Computed values

low-density a-InGaZnO4 model with ρ = 4.75 g·cm⁻³, In atom (with a share of the trapped electrons; neighbours O at 2.02, 2.03 and 2.12 Å; nearest metal Ga at 2.80 Å; 1.83 Å from the defect) at an O vacancy (charge 0; the missing O was bonded to 2 In and 1 Ga; nearest metals In at 1.7 Å, Ga at 1.7 Å, In at 1.8 Å, Zn at 3.4 Å and In at 3.8 Å)
functional: LAK ΔSCF on r2SCAN geometries
remark: not checked against measurements; a learned potential made the glass
In 3d chemical shift in binding energy, referenced to the average of all In sites in the defect-free film: -0.04 eV